First-principles data

Q: What does r²SCAN ΔSCF give for the vacancy–Be complex (Vac_N–Be_B) in c-BN (charge +2, atom: Be with 3 N at 1.57 to 1.58 Å, part of the defect) (remark: such values missed their lab check, which had only other elements)?
A: The Be 1s core-level shift with respect to Be_B in the -1 charge state is 2.96 eV.

Q: What does rev-vdW-DF2 give for the band of the antisymmetric W-F stretch of F bonded to Ru and W (one mode per cell) at the reacting site after the step WF5* → WF4* + F* (earlier: WF6 dissociates at its bond to F) on bare Ru(0001) (1.0 nm² cell) (remark: such values missed their lab check in r2SCAN+rVV10; the product may have lower forms)?
A: The band position (harmonic approximation) is 498 cm-1.

Q: What does HSE give for the vacancy–Ge complex (Vac_La–Ge_La) in hexagonal La2O3 (P-3m1, trigonal) (charge -1, spin 1/2, about C1 symmetry) (remark: this charge is never the stable one)?
A: The total spin-up minus spin-down population of the Ge atoms is 0.00 electrons, the total spin-up minus spin-down population of the La atoms is -0.01 electrons and the total spin-up minus spin-down population of the O atoms is 1.01 electrons.

Q: What does r²SCAN+rVV10 give for the reaction O-Sb(NMe2)2* + H2O + H2O → O-Sb(NMe2)(OH)* + HNMe2 + H2O (co-reactant's ligand exchange; following O-H* + Sb(NMe2)3 → O-Sb(NMe2)2* + HNMe2; the grafted Sb is bonded to one O of the surface) on silanol-terminated SiO2(101) in the α-cristobalite structure, α_OH = 4.9 OH/nm² (single silanols only) (1.63 nm² cell)?
A: The transition-state Bader charge of the reacting Sb atom is 1.80 e and the transition-state Bader charge of the reacting N atom is -1.20 e.

Task: estimate the r²SCAN+rVV10 result for the reaction Al* + 3 F* + 3 Hdmae(g) → Al vacancy + Al(dmae)3(g) + 3 HF(g) (dmae = 2-dimethylaminoethoxide) at a top Al atom (originally bonded to 3 F and 3 O) on fluorine-passivated α-Al2O3(0001) with 10.2 fluorine atoms per nm² (in a rebuilt form of the surface, 1.37 nm² cell) (remark: this method missed its lab check on which materials etch; the surface has many rebuilt forms, and lower ones may exist).
Answer: overall ΔE per removed atom 4.57 eV

Task: estimate the r²SCAN+rVV10 result for a surface O atom (bonded to 2 Hf, and to C of the adsorbate; 0.9 Å below the adsorbate-free surface's top heavy atom) beside intact adsorbed CF2 on hydroxylated m-HfO2(-111) with terminal and bridging OH coverages of 2.3 and 2.3 nm⁻² (coverage 0.76 per nm²) (remark: at best metastable, as a reacted form is lower; a bond of the surface opens).
Answer: O-Hf bond length (min) 2.12 angstrom, d_max(O–Hf) 2.26 angstrom and d(O–C_ads) 1.39 angstrom

Q: What does GGA-PBEsol give for the band of the bend of SiH bonded to Ge and two Si (2 modes per cell) beside the reacting site before the step SiH2Cl2(g) → SiH2Cl* + Cl* (at two bonded surface atoms (bare Ge and bare Ge)) on otherwise H-passivated (110) surface of Si (1.3 nm² cell) (remark: not checked against measurements)?
A: The absolute IR intensity A per cell (E-field perpendicular to the surface) is 1.1 km/mol.

Q: What does r²SCAN give for an O atom (bonded to 2 In and 1 Ga; 3.83 Å from the defect) at interstitial H (charge +1; as a hydroxyl; nearest metals In at 2.4 Å, In at 2.6 Å, In at 2.7 Å, Ga at 2.8 Å and Ga at 2.8 Å) in amorphous In-Ga-Zn-O (In:Ga:Zn = 4:1:1) (remark: not checked against measurements; a learned potential made the glass; includes a lasting rearrangement of the glass; without the cell's charged background, about 0.2 eV higher per unit of positive charge; with the core hole its sign may differ)?
A: The O 1s binding energy shift in the initial-state approximation, relative to the O mean in the pristine film is 0.23 eV and the defect-induced initial-state shift in the O 1s binding energy of the same atom is -0.09 eV.

Q: What does PBEsol on HSE06 geometries give for the Si–Si complex (Si_Zr–Si_Zr) in monoclinic ZrO2 (charge +1, spin 1/2, about C1 symmetry)?
A: The total spin-up minus spin-down population of the O atoms is 1.01 electrons, the total spin-up minus spin-down population of the Si atoms is 0.00 electrons and the total spin-up minus spin-down population of the Zr atoms is -0.01 electrons.

Task: estimate the HSE result for Sb on S's site in free-standing monolayer 1T-PtS2.
Answer: stable charge state at midgap Fermi level -1 e, q_max (stable charge states) 1 e and lower end of the range of stable charges -1 e

Q: What does rev-vdW-DF2 give for atomic H on the Mo(100) surface (1.3 H atoms/nm², most stable site)?
A: The vertical offset of H above the highest atoms of the clean substrate is 1.44 angstrom, the shortest H–Mo distance is 1.92 angstrom and the AIM atomic charge q_H is -0.43 e.

Q: What does r²SCAN+rVV10 give for the etch step ClF3(g) → ClF2 (on a further N) + F (on the site's own Si), with none of the surface's bonds parted (the first reaction of ClF3 near the Si-N back bond of (*N)SiF3; once the site has reacted with 2 HF) on amorphous Si3N4 with surface concentrations [F] = 4.3 nm⁻² and [NH] = 4.3 nm⁻² (at a site with one Si that starts bonded to F at 1.57, F at 1.58, F at 1.58 and N at 1.67 Å, 1.16 nm² cell) (remark: not checked against measurements; its edge-sharing tetrahedra may be unusually reactive; one patch of a glass that a learned potential made; one site of one small amorphous model; the product is barely a minimum; the surface is metastable, as it has a lower form)?
A: The energy of reaction (infinitely separated reactants to product) is -1.14 eV.

Task: estimate the r²SCAN result for Ar in an interstitial position (Ar_i) in YAG (Al5Y3O12) (Ia-3d, cubic) (remark: the guest may have taken a host atom's site).
Answer: net atomic charge of Ar from Bader analysis, defect charge state +2 -0.06 e

Task: estimate the harmonic transition-state theory on optB88-vdW//rev-vdW-DF2 result for Ir(acac)3* → Ir(acac)2* + acac* on H-precovered Ir(211) (5.5 H/nm²) (1.82 nm² cell, acac: acetylacetonate) (remark: the same calculation in rev-vdW-DF2 missed its lab check on clean surfaces' barriers; DFT didn't follow the whole path; may be too fast, as any rise to the separated fragments isn't counted).
Answer: log10 of the rate constant of the forward reaction in s⁻¹ at 200 °C 2.3, log10 of the rate constant of the forward reaction in s⁻¹ at 300 °C 4.4 and log10 of the rate constant of the forward reaction in s⁻¹ at 400 °C 5.9

Q: What does optB88-vdW//rev-vdW-DF2 give for the reaction Al(CH3)2Cl* → Al(CH3)Cl* + CH3* on Al-terminated RuAl(100) precovered with 2.5 acac per nm² (1.61 nm² cell, acac: acetylacetonate) (remark: the same calculation in rev-vdW-DF2 missed its lab check on clean surfaces' barriers; the saddle has no imaginary mode on a rigid slab)?
A: The activation barrier relative to the adsorbed reactant is 1.11 eV.

Q: What does HSE06 (partly with r²SCAN force constants) + T-matrix and Boltzmann transport give for Nb at a substitutional site (Nb_Ge) in Ge (charge +1, Nb relaxed off the site, like an interstitial beside a vacancy, no free-carrier scattering, 1e20 defects/cm³) (remark: the same calculation in r2SCAN missed its lab check on dopants that give free carriers; rough, as its electronic state depends on the k-points; the force constants are rough)?
A: The decrease in the lattice contribution to the thermal conductivity at 300 K is 51 % and the extra thermal resistivity at T = 300 K is 16 m K/kW.

Q: What does HISS give for an O dangling bond (back-bonded to two Al atoms) with added H near the amorphous Al2O3/monolayer MoS2 interface (1.3 Å into the amorphous Al2O3 from interface 1) (remark: one site in one model; shallow levels aren't counted; a lower structure may be missing)?
A: The lowest-energy charge state throughout the monolayer MoS2 gap is 0.00 e.

Task: estimate the HSE result for N on O's site next to Y on Zr's site in ZrSiO4 (I41/amd) (charge 0, spin 1, about Cs symmetry, nucleus: Y with 7 O at 2.20 to 2.38 Å and 1 N at 2.69 Å, part of the defect, 2.69 Å from the atom with the most spin).
Answer: Voronoi atomic spin population ρ 0.013 electrons, s contribution to the site's PAW-sphere spin magnetisation -0.001 electrons, integrated p spin density inside the atomic PAW sphere 0.007 electrons, integrated d spin density inside the atomic PAW sphere 0.008 electrons and f-orbital spin population in the atom's PAW sphere 0.003 electrons

Task: estimate the r²SCAN result for the Zr–Y complex (Zr_Al–Y_Al) in AlN (charge +1, atom: Zr with 5 N at 2.03 to 2.76 Å, part of the defect).
Answer: ground-state partial charge on zirconium from Bader analysis 2.25 e

Task: estimate the RPBE on r²SCAN geometries result for the recoil ejection of F from the surface of initially bare TiN(100), then modified (N replaced by 3 F: 5.6 per nm²) (kick along the outward normal to the F atom, which has 3 F-Ti bonds to the surface and lies 2.81 Å below the highest atom, 0.71 nm² cell at 0 K) (remark: not checked against measurements).
Answer: unrelaxed removal energy of neutral F (all atoms fixed) 6.05 eV

Q: What does r²SCAN+rVV10 on rescaled r²SCAN geometries give for O at a vacancy trap on the Zr sublattice of ZrN (Fm-3m, cubic) (O next to 3 Zr and 4 N, including the vacancy's formation, O taken from O2 gas, removed Zr referred to the pure element) (remark: not checked against measurements; a site further from the vacancy may bind it more)?
A: The energy of solution ΔE_sol (ZPE not included) is 1.77 eV and the solution energy including r2SCAN zero-point energy is 1.82 eV.

Q: What does RPBE on r²SCAN+rVV10 geometries give for one Cr atom on a free-standing 1H-MoSe2 monolayer with an Se tetravacancy, two adjacent sites vacant in both the top and bottom faces (remark: not checked against measurements; assumes that the spin changes freely; leaving the opening costs more)?
A: The penetration barrier through the sheet from the landing site is 0.07 eV and the permeation barrier across the sheet, referenced to the lowest-energy site is 0.18 eV.

Task: estimate the r²SCAN ΔSCF on r²SCAN+rVV10 geometries result for a C atom (bonded to O and Ru, and to 3 W of the surface) of intact adsorbed RuCpEt(CO)2 on pristine W(110) (coverage 0.88 per nm²) (remark: its lab check passed, but had no case like this).
Answer: C 1s core-level binding energy (CLBE, Fermi-level reference, aligned to one measured peak) 284.63 eV

Task: estimate the ωB97X-D3(BJ) result for the gas-phase proton-transfer reaction Ta(OH)Cl4 + H2O → Ta(OH)2Cl3 + HCl.
Answer: ΔS_r(T = 298 K, P = 1 bar) 0.4 J/(mol K) and ΔZPE_rxn -7.0 kJ mol⁻¹